Task: estimate the DD-r2SCAN result for In at a substitutional site adjacent to B at a substitutional site in diamond cubic Si (net spin 1 μB at charge -1 and 0 μB at charge -2) (remark: the pair isn't bound at some charges; such values missed their lab check).
Answer: lattice relaxation energy in charge state -1, starting from the relaxed structure of charge state -2 0.13 eV, Huang–Rhys factor in charge state -1, starting from the geometry of charge state -2 5.7, effective harmonic phonon energy of the q = -1 potential energy curve in the -1/-2 configuration coordinate diagram 23 meV, lattice relaxation energy in charge state -2, starting from the relaxed structure of charge state -1 0.17 eV, Huang–Rhys factor in charge state -2, starting from the geometry of charge state -1 5.8 and effective harmonic phonon energy of the q = -2 potential energy curve in the -1/-2 configuration coordinate diagram 29 meV

Q: What does HSE give for an oxygen–gallium divacancy in monoclinic InGaZnO4 (space group P2/m) (with its cations ordered, on the O site with 2 Ga + 2 Zn neighbours at a mean 1.99 Å, net spin 1 μB at charge 0 and 0 μB at charge -1) (remark: such values missed their lab check)?
A: The lattice relaxation energy in charge state 0, starting from the relaxed structure of charge state -1 is 0.79 eV, the Huang–Rhys factor in charge state 0, starting from the geometry of charge state -1 is 26, the effective harmonic phonon energy of the q = 0 potential energy curve in the 0/-1 configuration coordinate diagram is 24 meV, the lattice relaxation energy in charge state -1, starting from the relaxed structure of charge state 0 is 1.19 eV, the Huang–Rhys factor in charge state -1, starting from the geometry of charge state 0 is 35 and the effective harmonic phonon energy of the q = -1 potential energy curve in the 0/-1 configuration coordinate diagram is 30 meV.

Q: What does DD-r2SCAN give for Re substituting for Hf in monoclinic HfO2 (net spin 0 μB at charge +3 and 1 μB at charge +2) (remark: such values missed their lab check)?
A: The lattice relaxation energy in charge state +3, starting from the relaxed structure of charge state +2 is 0.89 eV, the Huang–Rhys factor in charge state +3, starting from the geometry of charge state +2 is 20, the effective harmonic phonon energy of the q = +3 potential energy curve in the +3/+2 configuration coordinate diagram is 37 meV, the lattice relaxation energy in charge state +2, starting from the relaxed structure of charge state +3 is 0.97 eV, the Huang–Rhys factor in charge state +2, starting from the geometry of charge state +3 is 22 and the effective harmonic phonon energy of the q = +2 potential energy curve in the +3/+2 configuration coordinate diagram is 37 meV.

Task: estimate the r²SCAN result for Nb on Si's site in alpha-quartz SiO2 (space group P3221) (net spin 0 μB at charge +1 and 1 μB at charge 0) (remark: such values missed their lab check).
Answer: lattice relaxation energy in charge state +1, starting from the relaxed structure of charge state 0 1.51 eV, Huang–Rhys factor in charge state +1, starting from the geometry of charge state 0 44, effective harmonic phonon energy of the q = +1 potential energy curve in the +1/0 configuration coordinate diagram 29 meV, lattice relaxation energy in charge state 0, starting from the relaxed structure of charge state +1 1.41 eV, Huang–Rhys factor in charge state 0, starting from the geometry of charge state +1 37 and effective harmonic phonon energy of the q = 0 potential energy curve in the +1/0 configuration coordinate diagram 31 meV